Calculations on V_O near the interface of amorphous Al2O3 deposited on monolayer WSe2 (z = 3.2 Å into a-Al2O3 (z = 0 at interface 1), bonding neighbors: 4 Al) with HISS (remark: one site in one model; shallow levels aren't counted; includes a wider rearrangement of the stack; the defect moves or rebonds away from this site; a lower structure may be missing) yield a stable charge state across the band gap of monolayer WSe2 of 2 e.